Computed values

When AgAuP2O4 (Pm) (2 + 2 superlattice) is calculated with r2SCAN+D3(BJ), the calculated bandgap is 0.39 eV.
We ran DFT-HSE06 on trigonal MoWAl₁₀ (P312) (1/1 superlattice) and found that its calculated bandgap is 0.00 eV.